DFT results

Calculations on C on Zr's site in ZrO2 (Pca21) with r2SCAN with HSE06 band edges + a polaron self-interaction correction (remark: the carriers may be the host's own; a charge may not be stable; the host's gap may be too narrow; the carriers probably lie mostly on the host's atoms) yield a transition level (+3/+1) above E_v of 0.74 eV and a transition level (+3/+1) below E_c of 4.76 eV.
With DFT-HSE06, we obtain for N_O in a-InGaZnO4 (O site with Ga–O = 1.86 Å, Zn–O = 1.97 Å and In–O = 2.21 Å before defect formation) (remark: a learned potential made the glass; not checked against measurements, and a related check on crystals missed; one site in one model) a transition level (+1/-1) above E_v of 1.95 eV.
With DFT-HSE06, we obtain for substitutional Ca on the Si site (Ca_Si) in 4H-SiC (P6_3mc) (at the k site of Si, total magnetic moment 1 μ_B for q = -1 and 0 μ_B for q = -2) a double acceptor level (-1/-2) above E_v of 1.55 eV and a double acceptor level (-1/-2) below E_c of 1.59 eV.
With DFT-HSE06, we obtain for interstitial Fe in monoclinic HfO2 (P21/c) (remark: a lower state may be missing; less sure for a partly filled d or f shell; a charge may not be stable; the host's gap may be too narrow; this method missed its lab check) a double acceptor level (-1/-2) above E_v of 5.67 eV and a double acceptor level (-1/-2) below E_c of 0.01 eV.
With r2SCAN+rVV10 with spin–orbit coupling, we obtain for Y-for-N substitution in a suspended h-BN monolayer (remark: the electrons may not be bound; the same atoms are lower as another defect; its spin or shape changed in this method; such values missed their lab check) an acceptor level (0/-1) above E_v of 4.03 eV and a vacuum-aligned ε(0/-1) of -2.01 eV.
With DFT-HSE06, we obtain for C on Si's site next to O on N's site in β-Si3N4 (P63/m) (in its lowest form at each charge) (remark: not checked against measurements) a donor level (+1/0) above E_v of 3.25 eV, a ∂(ε(+1/0) − E_VBM)/∂P of 4 meV/GPa and a linear pressure coefficient of E_CBM − ε(+1/0) of 10 meV/GPa.
With DFT-HSE06, we obtain for substitutional As on the O site (As_O) in ordered Hf0.5Zr0.5O2 (P-1) (ordered alloy, Wyckoff position 2i with 1 Hf, 2 Zr and 1 O neighbors at an average distance of 2.20 Å) (remark: an unsure finite-size correction; the host's gap may be too narrow; not checked against measurements) a transition level (+5/+3) above E_v of 1.98 eV and a transition level (+5/+3) below E_c of 3.47 eV.
Calculations on a Sn-vacancy complex (v_Si–Sn_Si) in c-Si (spin state with total moment 1 μB for defect charge +1 and 2 μB for defect charge 0) with DD-r2SCAN (remark: it has rearranged away from the named sites; the spin is unsure) yield a donor level (+1/0) above E_v of 0.19 eV and a donor level (+1/0) below E_c of 0.96 eV.
Calculations on C_Se adjacent to V_Se in the same Se plane, free-standing 2H-WSe2 single layer with dielectric-dependent range-separated hybrid r2SCAN (remark: such values missed their lab check) yield an acceptor level (0/-1) above E_v of 1.39 eV, an acceptor level (0/-1) below E_c of 1.19 eV, a vacuum-aligned ε(0/-1) of -4.38 eV, a double acceptor level (-1/-2) above E_v of 2.40 eV, a double acceptor level (-1/-2) below E_c of 0.18 eV and a vacuum-aligned ε(-1/-2) of -3.37 eV.
Calculations on the H-vacancy pair (H_i–v_Ga) in wurtzite GaN (P6_3mc) (spin state with total moment 1 μB for defect charge +1 and 2 μB for defect charge 0) with DFT-r2SCAN (remark: the spin is unsure; may be a broken-symmetry spin state; this method missed its lab check) yield a donor level (+1/0) above E_v of 0.08 eV and a donor level (+1/0) below E_c of 2.28 eV.
With G0W0@r2SCAN + r2SCAN relaxation energies, we obtain for substitutional Co on the B site (Co_B) in zincblende BP (remark: less sure for a partly filled d or f shell; not converged with the cell's size; not checked against measurements) a donor level (+1/0) above E_v of 0.85 eV and an acceptor level (0/-1) above E_v of 1.42 eV.
Calculations on As on Al's site in α-AlF3 (R-3c) with r2SCAN with HSE06 band edges (remark: a charge may not be stable; the host's gap may be too narrow) yield an acceptor level (0/-1) above E_v of 8.75 eV and an acceptor level (0/-1) below E_c of 1.76 eV.